DFT results

Q: What does DFT (r2SCAN) give for lithium incorporated on the germanium sublattice (Li_Ge) in rutile GeO2 (1 in every 8 substituted)?
A: The lattice parameter a is 4.435 angstrom, the cell parameter along the c axis is 2.879 angstrom, the mean dopant-site bond length (CN = 6) is 1.968 angstrom and the ΔV/V (per-atom volumes) is 1.408 %.

Q: What does rVV10 give for a 2D sheet of CaOBr (space group No. 12) (1 layer thick)?
A: The formation energy is -2.22 eV/atom.

Task: estimate the DFT (r2SCAN) result for Zn2ZrF8 (space group No. 12).
Answer: formation energy -3.19 eV/atom

Q: What does TASK give for the (100) facet of Al3PAs2 (space group No. 119) (6.0 Å slab)?
A: The calculated lowest direct bandgap is 1.135 eV.